Calculated properties

MgIn2GeN4 (space group I-42m) / r2SCAN / calculated Eg (direct): 1.241 eV